DFT results

formula & system & functional & remark & QCC C_Q for Zn-67 [MHz] \\
\hline
low-density amorphous InGaZnO4 (4.75 g/cm³) & Zn atom (bonded to 4 O; 3.13 Å from the defect) at an O vacancy (charge +2; the missing O was bonded to 2 In and 1 Ga; nearest metals Ga at 1.7 Å, In at 2.5 Å, In at 2.7 Å, Zn at 3.1 Å and In at 3.4 Å) & HSE06 on r2SCAN geometries & such values missed their lab check; a learned potential made the glass & 22.6 \\